Simulation summary

1. orthorhombic palladium iodate (Pd(IO3)2) [Pbca]: r²SCAN+rVV10 average electron effective mass 2.10 m_e
2. rhombohedral Sr3ScCrO6 [R-3c]: r²SCAN+U average electron effective mass 2.40 m_e